compound & case & functional & remark & result \\
\hline
amorphous Ga-Zn oxide (Ga:Zn = 5:1) & Ga atom (bonded to 4 O; 2.66 Å from the defect) at interstitial H (charge -1; as a hydroxyl; nearest metals Ga at 2.3 Å, Zn at 2.4 Å, Ga at 2.5 Å, Ga at 2.6 Å and Ga at 2.7 Å) & HSE06 on r2SCAN geometries & such values missed their lab check; a learned potential made the glass; metals trap two of the electrons, and in HSE06 such forms are almost never as stable as charge +1; includes a lasting rearrangement of the glass; the sign means little, as η is near 1 & ⁷¹Ga quadrupole coupling C_Q (eQV_zz/h) 9.5 MHz \\
adsorbate-free Mo (110) facet & surface Mo atom (bonded to 10 Mo, and to Cl and Hf of the adsorbate; 0.1 Å above the adsorbate-free surface's top heavy atom; one of 4 alike) beside intact adsorbed HfCl4, coverage 0.89 per nm² & RPBE ΔSCF on r2SCAN+rVV10 geometries & its lab check passed, but had no case like this & Mo 3d5/2 binding energy (referenced to the Fermi level, calibrated to one measured line) 227.76 eV; molybdenum 3d5/2 core-electron binding energy shift (ΔCEBE) from the same level in the substrate -0.14 eV \\
Mn at the coincidence boundary between Cu (111) and W (110) & one solute atom per 1.11 nm², matched at 10:8 surface cells, rotated by 5.3°, W strained by -0.3% and -2.3% & r²SCAN & not checked against measurements; an idealized interface, with no sites tried inside the W & E$_{seg}$ at the most favorable segregation site, relative to a substitutional site in bulk Cu (negative if bound) -0.14 eV \\
wurtzite aluminum nitride & arsenic interstitial defect, charge -1 & r²SCAN & rough, as an atom is too loosely held to be harmonic & bond-stretching force constant k between As and its nearest N neighbor 20.0 eV/Å²; bond-stretching force constant k between As and its nearest Al neighbor 16.0 eV/Å²; k$_{stretch}$(As–Al) for the 2nd closest Al atom to As 14.2 eV/Å²; As–Al bond-stretching force constant k (3rd–4th closest Al atoms) 4.1 eV/Å² \\
amorphous In-Ga-Zn oxide (In:Ga:Zn = 3:1:1) & In atom (with a share of the trapped electrons; neighbours O at 2.19, 2.19, 2.20 and 2.37 Å; nearest metal In at 2.85 Å; 2.05 Å from the defect) at an O vacancy (charge 0; the missing O was bonded to 4 In; nearest metals In at 1.9 Å, In at 2.0 Å, In at 2.6 Å, In at 2.6 Å and In at 3.6 Å) & HSE06 ΔSCF on r2SCAN geometries & not checked against measurements; a learned potential made the glass & ΔE$_{B}$(In 3d) with respect to the pristine-film In average -0.08 eV \\
aqueous Si-O scission with the HF/H$_{3}$O⁺ pair as the etchant (Si(OH)$_{3}$-OSiF$_{3}$ cluster for SiO$_{2}$) & 3 further explicit waters, etchant at 1 mol/L, its parts already together, associative path & ωB97M-V/C-PCM//B3LYP-D4 & this method missed its lab check & Gibbs free energy of the reactant complex relative to the separated reactants at 25 °C 35.4 kJ/mol; G(TS1) − G(separated reactants) for Si–F bond formation with H transfer at 25 °C 57.7 kJ/mol; Gibbs free energy change for forming the intermediate adduct from the separated reactants at 25 °C 30.6 kJ/mol; ΔG‡ of the second TS (Si–O scission with H transfer, 25 °C) measured from the separated reactants 41.3 kJ/mol; Gibbs energy ΔG of the post-reactive complex relative to the reactants at infinite separation (25 °C) 21.1 kJ/mol \\
process e⁻ + WF$_{2}$(NH$_{2}$) → WF$_{2}$ + NH$_{2}$⁻ (dissociative attachment, gas phase) & - & B2GP-PLYP-D3(BJ)//ωB97X-D3(BJ) & not checked against measurements; a ground state's spin is unsure & reaction threshold energy from thermochemistry at 0 K 3.20 eV \\
phosphosilicate glass with one P to eight Si (modelled as Si32P4O74) & one HF molecule & transition-state theory on PBE0-D3(BJ) on r2SCAN+rVV10 geometries & not checked against measurements; the glass is a bond-switching model; may hold only below about 10^-1 Pa; uncertain by an order of magnitude or more; a real film may be far more permeable; in some cells a lower path may be missing & 5-cell median of log₁₀ permeability at 25 °C in the dilute limit, with permeability in mol·m/(m²·s·Pa) -17.4 \\
gas-phase reaction HiPr-amd → CH3CH(CH3)NHC(CH3)N + CH3CHCH3 & HiPr-amd: N,N'-diisopropylacetamidine & CCSD(T)//PBE0-D3(BJ) & not checked against measurements & heat of reaction, ΔH, at 298 K 323.8 kJ/mol \\
amorphous indium gallium zinc oxide with an atomic ratio of In:Ga:Zn = 1:2:1 & O atom (bonded to 2 Ga and 2 Zn at 1.82 to 2.32 Å), defect-free, quenched sample 2 & LAK on r2SCAN geometries & such values missed their lab check; a learned potential made the glass; the sign means little, as η is near 1 & ¹⁷O NMR quadrupolar coupling parameter C_Q 3.27 MHz \\
sinoite (disilicon dinitride oxide) & gallium replacing silicon & r²SCAN & - & Q$_{Bader}$(Ga), q = -1 1.84 e; Q$_{Bader}$(Ga), q = -3 1.22 e \\
otherwise bromine-covered silicon (001)-(2×1) surface & reaction GeH4(g) → GeH3* + H* (dissociative adsorption) at the two atoms of one dimer (bare Si and bare Si), 2.36 nm² cell & RPBE//r2SCAN+rVV10 & not checked against measurements & E$_{ads}$ before reaction (negative = bound) 0.02 eV; energy of the product relative to the separated reactants -1.63 eV \\